Calculated properties

We ran DFT-r2SCAN on ThRu (space group Cmcm) and found that its crystal density is 12.40 g/cm3, its decomposition energy ΔE$_d$ (compound minus competing phases) is -113 meV/atom, its cohesive energy (E$_{coh}$) is 6.66 eV/atom and its N(E$_F$) is 0.60 per eV per atom.

When Ga$_2$TeS$_2$ (space group I4$_1$md) is calculated with r²SCAN+rVV10, the crystal density is 4.34 g/cm3, the decomposition energy ΔE$_d$ (compound minus competing phases) is -18 meV/atom and the cohesive energy (E$_{coh}$) is 3.63 eV/atom.

When K2Hg3Ge2Se8 (space group Aea2) is calculated with r²SCAN+rVV10, the crystal density is 5.63 g/cm3, the decomposition energy ΔE$_d$ (compound minus competing phases) is -16 meV/atom and the cohesive energy (E$_{coh}$) is 2.85 eV/atom. When K2Hg3Ge2Se8 (orthorhombic) is measured, the density is 5.659 g/cm³ (from X-ray cell).

We ran DFT-r2SCAN on Cr$_2$AlB$_2$ MAB phase and found that its crystal density is 5.40 g/cm3, its decomposition energy ΔE$_d$ (compound minus competing phases) is -12 meV/atom, its cohesive energy (E$_{coh}$) is 4.98 eV/atom and its N(E$_F$) is 0.56 per eV per atom.